DFT (PBEsol) run on Al4 As1 Ga1 P4 in R3m, #160, +3.6% [0001]/[11-20] shear strain finished: directional harmonic mean hole mass ⟨1/m_h*⟩⁻¹ = 0.330 m_0, median photon energy hν for optical transitions = 4.487 eV, strain energy = 3.367 meV per atom, τ_shear = 1.437 GPa
r²SCAN+rVV10 run on Cl3 H4 N1 Pb1 in R3, #146 finished: bulk modulus K = 29 GPa
HSE06 hybrid DFT run on Hg1 Pb1 Se2 in Pmc21, #26 finished: calculated smallest valence-to-conduction band gap at the same k-point = 1.777 eV, median photon energy hν for optical transitions = 4.692 eV
mBEEF run on Mg2YAsO6 in R3, R3 order with 23% unlike pairs finished: volume = 11 Å³ per atom